DFT results

r²SCAN+U gives Lu2MnTiO6 [P21/c] a maximum local magnetic moment of 4.15 μB, a saturation magnetisation μ_0M_s of 0.00 T and a FM stabilisation energy against the most favourable competing order of -2 meV per magnetic atom.